Computed values

crystal; space group; functional; remark; magnetic moment [Bohr magnetons per atom]
monoclinic Sr2La2Cr3MoO12; C2/m, No. 12; DFT (r2SCAN); the magnetic order is undecided; 0.10